Calculated properties

Q: What does HSE06 hybrid DFT give for a neutral In antisite on the Bi site in indium bismuthide (I4/m) (24-site supercell)?
A: The D(E) averaged from about 0.4 eV below to about 0.4 eV above EF is 0.471 states/eV per atom.

Q: What does DFT-LDA give for FeU2S5 (C2/c)?
A: The D(E) averaged from about 0.4 eV below to about 0.4 eV above EF is 1.505 states/eV per atom, the spin polarization near the Fermi level is 55.30 % and the largest on-site spin moment is 1.412 Bohr magnetons.

Task: estimate the HSE06+D3(BJ) result for Ta substituting for Nb (site 1 of 3) in Nb2SSe3 (P-6m2) (1 in 12).
Answer: D(E) averaged from about 0.4 eV below to about 0.4 eV above EF 0.601 states/eV per atom

Q: What does r2SCAN meta-GGA give for a N-for-Ge substitution (site 2 of 7) in SnGe11 (R3) (on 1 of 44 sublattice sites)?
A: The D(E) averaged from about 0.4 eV below to about 0.4 eV above EF is 0.089 states/eV per atom.

Q: What does rMS-RPBEl give for In substituting for Ag in CaAg2Zn2 (I4/mmm) (1 in 10)?
A: The D(E) averaged from about 0.4 eV below to about 0.4 eV above EF is 0.421 states/eV per atom.

Task: estimate the r2SCAN meta-GGA result for a C-for-N substitution (next to 3 Mo and 3 Zr) in MoZrN2 (Pnma) (on 1 of 16 sublattice sites).
Answer: D(E) averaged from about 0.4 eV below to about 0.4 eV above EF 0.268 states/eV per atom

Task: estimate the optB88-vdW result for Ni2ZrSi2 (I4/mmm).
Answer: D(E) averaged from about 0.4 eV below to about 0.4 eV above EF 0.607 states/eV per atom

Task: estimate the DFT (PBEsol) result for a Se-for-Te substitution (next to 3 Ca and 3 La) in La3CaTe4 (P63/mmc) (dopant: Se, 12.5%).
Answer: D(E) averaged from about 0.4 eV below to about 0.4 eV above EF 0.576 states/eV per atom

Q: What does DFT (PBEsol) give for AlPt9Ta2 (P4/mmm)?
A: The D(E) averaged from about 0.4 eV below to about 0.4 eV above EF is 0.643 states/eV per atom.

Q: What does r2SCAN+D3(BJ) give for a Mo-for-W substitution in SnRh6W (P4/mmm) (on 1 of 4 sublattice sites)?
A: The D(E) averaged from about 0.4 eV below to about 0.4 eV above EF is 0.623 states/eV per atom.

Q: What does r2SCAN meta-GGA give for TaVIrCo2 (Cmmm)?
A: The D(E) averaged from about 0.4 eV below to about 0.4 eV above EF is 0.866 states/eV per atom and the ΔH_mix relative to Ta2IrCo2 (P4/mbm) and V2IrCo2 (P4/mbm) is 28.87 meV/atom.

Task: estimate the r2SCAN meta-GGA result for a neutral Hf monovacancy (6-fold site) in Hf4C3Ge (P63/mmc) (48-site supercell).
Answer: D(E) averaged from about 0.4 eV below to about 0.4 eV above EF 0.194 states/eV per atom

Q: What does r2SCAN+SOC give for a Pb-for-Sb substitution in BaSbAs2 (C2/m) (on 1 of 8 sublattice sites)?
A: The D(E) averaged from about 0.4 eV below to about 0.4 eV above EF is 0.166 states/eV per atom.

Q: What does r2SCAN+SOC give for a neutral Mo monovacancy in Mo2WTa (P4/mmm) (32-site supercell)?
A: The D(E) averaged from about 0.4 eV below to about 0.4 eV above EF is 0.557 states/eV per atom.

Task: estimate the MS-B86bl result for a Li-for-Al substitution in B2 ruthenium aluminide (Pm-3m) (on 1 of 16 sublattice sites).
Answer: D(E) averaged from about 0.4 eV below to about 0.4 eV above EF 0.813 states/eV per atom

Task: estimate the DFT (PBEsol) result for Ir7W (Fm-3m).
Answer: D(E) averaged from about 0.4 eV below to about 0.4 eV above EF 0.709 states/eV per atom

Task: estimate the vdW-DF2 result for Zn2Ag2Sr3P4 (P-3m1).
Answer: D(E) averaged from about 0.4 eV below to about 0.4 eV above EF 0.070 states/eV per atom

Task: estimate the r2SCAN+D3(BJ)-ATM result for Ir2La5Sb (Fmmm).
Answer: D(E) averaged from about 0.4 eV below to about 0.4 eV above EF 0.847 states/eV per atom

Task: estimate the HSE06 hybrid DFT result for ordered Sr0.375Ca0.625 (Cmmm).
Answer: D(E) averaged from about 0.4 eV below to about 0.4 eV above EF 0.928 states/eV per atom, G_Hill 8.44 GPa, aggregate Young's modulus Y (VRH) 21.22 GPa and Voigt-Reuss-Hill Poisson ratio ν_VRH 0.257

Q: What does r2SCAN+SOC give for a Cu-for-Ag substitution (next to 9 Ag and 5 Sc) in Ag3Sc2 (I4/mmm) (on 1 of 15 sublattice sites)?
A: The D(E) averaged from about 0.4 eV below to about 0.4 eV above EF is 0.622 states/eV per atom.

Task: estimate the HSE06 hybrid DFT result for Bi substituting for Ni in PdNiGe (P4/nmm) (1 in 8).
Answer: D(E) averaged from about 0.4 eV below to about 0.4 eV above EF 0.350 states/eV per atom

Task: estimate the r2SCAN meta-GGA result for a neutral Mn antisite on the Ge site in MnPt7Ge2Bi2 (I4/mmm) (24-site supercell).
Answer: D(E) averaged from about 0.4 eV below to about 0.4 eV above EF 0.513 states/eV per atom, spin polarization near the Fermi level 5.81 %, net spin magnetisation per cell 13.17 Bohr magnetons and largest on-site spin moment 4.263 Bohr magnetons

Task: estimate the HSE12s result for In3MoZr4 (P4/mmm).
Answer: D(E) averaged from about 0.4 eV below to about 0.4 eV above EF 0.529 states/eV per atom

Q: What does DFT (PBEsol) give for a H-for-O substitution (next to 3 Co and 1 Zn) in ZnCoO2 (Pc) (on 1 of 16 sublattice sites)?
A: The D(E) averaged from about 0.4 eV below to about 0.4 eV above EF is 0.476 states/eV per atom, the spin polarization near the Fermi level is 6.47 %, the net spin magnetisation per cell is 0.790 Bohr magnetons and the largest on-site spin moment is 2.166 Bohr magnetons.